{"compound": "intermetallic Sr2Rh3Sn", "space_group": "R-3m, no. 166", "system": "Pb replacing Sn, 1/4 substitution", "method": "DFT (LDA)", "substitution energy [eV]": 0.92}
{"compound": "sodium copper cadmium sulfide (NaCuCdS2)", "space_group": "P3m1, no. 156", "system": "Al replacing Cd, 1/9 substitution", "method": "hybrid DFT (HSE06)", "remark": "doubtful", "substitution energy [eV]": 0.26}
{"compound": "zinc-blende ZnS", "space_group": "F-43m, no. 216", "system": "Pb replacing Zn, 1/16 substitution", "method": "DFT (PBEsol)", "substitution energy [eV]": 1.92}
{"compound": "barium arsenide (Ba2As)", "space_group": "I4/mmm, no. 139", "system": "Sn replacing As, 1/10 substitution", "method": "DFT (PBEsol)", "substitution energy [eV]": 1.06}
{"compound": "intermetallic MgYZn", "space_group": "P31m, no. 157", "system": "Al replacing Mg, 1/9 substitution", "method": "PET-OMat-S (machine-learned potential)", "substitution energy [eV]": -0.52}
{"compound": "beryllium zinc sulfide (BeZnS2)", "space_group": "P-4m2, no. 115", "system": "Cl replacing S, 1/16 substitution", "method": "DFT (r2SCAN)", "substitution energy [eV]": 2.43}
{"compound": "akimotoite (magnesium metasilicate)", "system": "Sn replacing Si, 1/14 substitution", "method": "optB88-vdW", "remark": "doubtful: it includes the strain energy of another functional's geometry", "substitution energy [eV]": 4.26}
{"compound": "tungsten arsenide (W2As3)", "space_group": "C2/m, no. 12", "system": "Co replacing W (6-fold site), 1/12 substitution", "method": "MACE-MPA-0 (machine-learned potential)", "substitution energy [eV]": 0.45}
{"compound": "intermetallic Mg3Y3PdGa2", "space_group": "P31m, no. 157", "system": "Ca replacing Y, 1/9 substitution", "method": "DFT (r2SCAN)", "substitution energy [eV]": 0.76}
{"compound": "intermetallic YRhPdIn", "space_group": "F-43m, no. 216", "system": "Au replacing Rh, 1/8 substitution", "method": "hybrid DFT (HSE06)", "substitution energy [eV]": 0.35}
{"compound": "Ag5ZnIn", "space_group": "P4/mmm", "system": "Si substituting for In, 1 in 4", "method": "WC", "remark": "doubtful: it includes the strain energy of another functional's geometry", "substitution energy [eV]": 0.66}
{"compound": "intermetallic Ru2PtCuAl2", "space_group": "P4/mmm, no. 123", "system": "Ag replacing Pt, 1/4 substitution", "method": "DFT (r2SCAN)", "substitution energy [eV]": 1.75}
{"compound": "potassium orthostannate", "space_group": "P-1, no. 2", "system": "Na replacing K (site 4 of 4), 1/16 substitution", "method": "DFT (r2SCAN)", "substitution energy [eV]": 0.18}
{"compound": "MgMoIr2", "space_group": "P4/mmm", "system": "Ru substituting for Ir, 1 in 16", "method": "DFT (r2SCAN)", "substitution energy [eV]": 0.82}
{"compound": "platinum bismuth selenide (Pt3Bi2Se2)", "space_group": "I213, no. 199", "system": "Sn replacing Pt, 1/12 substitution", "method": "r2SCAN+SOC", "remark": "doubtful: it includes the strain energy of another functional's geometry", "substitution energy [eV]": 1.19}
{"compound": "In3NP2", "space_group": "Cm", "system": "As substituting for N (site 2 of 2), 1 in 6", "method": "DFT (PBEsol)", "remark": "doubtful: it includes the strain energy of another functional's geometry", "substitution energy [eV]": -0.47}
{"compound": "Ca3Pd9B2Ge", "space_group": "P-3, no. 147", "system": "La replacing Ca (12-fold site), 1/9 substitution", "method": "r2SCAN+SOC", "remark": "doubtful: it includes the strain energy of another functional's geometry", "substitution energy [eV]": -0.35}
{"compound": "Cs2ZnP2Se6", "space_group": "P-1, no. 2", "system": "As replacing Se (site 1 of 6), 1/24 substitution", "method": "DFT (r2SCAN)", "remark": "doubtful: it includes the strain energy of another functional's geometry", "substitution energy [eV]": 1.79}
{"compound": "Hf3Ti2Se9Te", "space_group": "P3m1, no. 156", "system": "vanadium replacing Hf (site 1 of 3), 1/9 substitution", "method": "PET-OMat-S (machine-learned potential)", "remark": "doubtful: it includes the strain energy of another functional's geometry", "substitution energy [eV]": 2.31}
{"compound": "ordered Ge0.2Si0.8", "space_group": "I41/a, no. 88", "system": "P replacing Ge, 1/8 substitution", "method": "PET-MAD-S 1.6 (machine-learned potential)", "substitution energy [eV]": 0.00}
{"compound": "As2SSe2", "space_group": "P-1", "system": "Si substituting for As (next to 3 Se), 1 in 12", "method": "rev-vdW-DF2", "remark": "doubtful: it includes the strain energy of another functional's geometry", "substitution energy [eV]": 0.02}
{"compound": "KHgC2N2I", "space_group": "Cmcm, no. 63", "system": "Ga replacing Hg, 1/6 substitution", "method": "MACE-MPA-0 (machine-learned potential)", "remark": "doubtful: it relaxed to a cell whose proportions differ from the given one's by over 8%", "substitution energy [eV]": -0.63}
{"compound": "WPO5", "space_group": "C2/c, no. 15", "system": "Sb replacing P, 1/4 substitution", "method": "r2SCAN+SOC", "substitution energy [eV]": 3.23}
{"compound": "TiMo2Si2C5", "space_group": "P3m1, no. 156", "system": "In replacing Si (site 1 of 2), 1/8 substitution", "method": "hybrid DFT (HSE06)", "substitution energy [eV]": 2.67}